At the PBE0@PBE level, double perovskite Ba2ZnWO6 (using the Sr2ZnWO6 cell parameters) shows a theoretical band gap of 5.53 eV.